1. Ti₄SnC₂As in P6̄m2: DFT (r2SCAN) number of 3d electrons per titanium atom in filled states 2.9, band center ε_3d − E_F of occupied Ti states -2.55 eV, number of 5s electrons per tin atom in filled states 1.5, band center ε_5s − E_F of occupied Sn states -7.72 eV, number of 5p electrons per tin atom in filled states 2.9, number of 2p electrons per carbon atom in filled states 3.4
2. V₃Rh₄Pd in Pmma: DFT (r2SCAN) magnetic moment 0.00 μB per atom
3. CoCr₂GeO₆ in R3: r2SCAN+U absolute value of eQV_zz/h at the germanium nucleus 9.77 MHz, highest NQR transition frequency for Ge 1.63 MHz
4. Ba₂Fe₇O₁₈ in P1̄: r2SCAN+U C45 -3.2 GPa, C46 -3.1 GPa, C56 3.7 GPa